Calculated properties

Compound; Symmetry; System; Method; Remark; Result
Ir(CH3NC(CH3)NCH2)(CO)2 adsorbed on the Ir(111) surface; -; -; optB88-vdW//rev-vdW-DF2; the same calculation in rev-vdW-DF2 missed its lab check; formation energy (against Ir(s), CH4(g), NH3(g), H2O(g) and H2(g)) 5.64 eV
gaseous C6HF5; -; name: pentafluorobenzene; r2SCAN-D4//ωB97X-D3(BJ); this method's mean absolute error is over its lab check's limit; "vertical ionization energy 9.48 eV; adiabatic electron affinity 0.35 eV"
clean (110) surface of molybdenum; -; "MoCl5 adsorbed on a full inhibitor layer of acetylacetone (enol) (bound by Hacac → C5H7O2* + ½ H2; 3.3 per nm²), less one molecule per cell,, 1.54 nm² supercell"; optB88-vdW//r2SCAN+rVV10; not checked against measurements; molecular adsorption energy (negative if bound) -3.13 eV
the aqueous conversion of [Bi(C2H8NO)(OH)(H2O)5]³⁺ (distorted pentagonal bipyramidal, singlet, ligand bound by 1 alcohol OH, protonated at amine N and coordinated alcohol O) to [Bi(C2H7NO)(H2O)6]³⁺ (dodecahedral, singlet, ligand bound by 1 alcohol OH and 1 amine N, protonated at coordinated alcohol O); -; "balanced by liquid water; ligand, in any protonation state: ethanolamine"; LC-ωPBE-D3(BJ)/SMD//B3LYP-D4 with no outer waters; not checked against measurements; standard Gibbs energy change at 25 °C -1.9 kJ/mol
clean β-Ga2O3(010); -; reaction Hf(NMe2)4 → Hf(NMe2)3* + NMe2* (dissociative adsorption), 1.37 nm² surface cell; r2SCAN+rVV10; -; "zero-point correction to the adsorption energy before reaction 0.09 eV; zero-point correction to the reaction energy (from the separated reactants to the product) 0.08 eV"
a-SiO2/β-Ga2O3(-201); -; "O atom (bonded to 1 Si at 1.66 Å and 3 Ga at 2.21 to 2.27 Å; 1.0 Å into the β-Ga2O3 from the interface) in a stack"; HSE06 ΔSCF; "atoms' shifts narrowly missed their lab check; one small model of the interface"; core-level O 1s binding-energy shift (relative to the mean line inside the β-Ga2O3) 0.45 eV
non-crystalline In-Ga oxide of metal composition In:Ga = 3:1; -; "In atom (bonded to 6 O; 3.91 Å from the defect) at interstitial H (charge +1; as a hydroxyl; nearest metals In at 2.7 Å, In at 2.8 Å, In at 2.8 Å, Ga at 3.0 Å and In at 3.2 Å)"; LAK on r2SCAN geometries; "such values missed their lab check, which had only other elements; a learned potential made the glass; includes a lasting rearrangement of the glass"; quadrupole coupling C_Q of ¹¹⁵In -228 MHz
gaseous Mo2Cl10 in the saturated vapor over solid Mo2Cl10; -; crystalline molecular solid, P-1 symmetry, primitive-cell Z = 1; r2SCAN-D4//rev-vdW-DF2; "the same calculation in rev-vdW-DF2 missed its lab check on differences between like compounds; melting and decomposition are ignored; the crystal has an imaginary mode; the crystal's vibrations may need more k-points; the crystal's electronic state is unsure"; mole fraction (at the temperature where the vapor pressure is 1 Torr) 8.8e-05
Os; P63/mmc; I2 stacking fault on (0001); LDA on r2SCAN geometries; not checked against measurements; fault energy 791 mJ/m²
wurtzite AlN alloyed with Sc at 25% of the cation sites; -; (0001) film, in-plane biaxial strain +3%, a single quasi-random Al36Sc12N48 configuration; DFT-PBEsol; not checked against measurements; "static permittivity perpendicular to c (at fixed strain) 10.07; static permittivity along c (at fixed strain) 15.72"
exchange reaction WOF4(g) + SiH2Cl2(g) → WOClF3(g) + SiH2ClF(g); -; -; ωB97X-D3(BJ); -; "W-Cl distance (new bond in the first product) 2.27 Å; W-Cl Mayer bond order (new bond in the first product) 1.13; Hirshfeld charge on the W in the first product 0.92 e; Si-F distance (new bond in the second product) 1.59 Å; Si-F Mayer bond order (new bond in the second product) 1.11; Hirshfeld charge on the Si in the second product 0.44 e"
single Ca atom on free-standing graphene with a mono-H-terminated divacancy (4 rim atoms, one H each); -; at the site with the largest binding energy; r2SCAN+rVV10; -; "distance from the sheet's mid-plane 1.34 Å; Bader charge of Ca 1.49 e; Hirshfeld moment of Ca 0.00 μB; net spin moment 0 μB; shortest Ca-C distance 2.53 Å"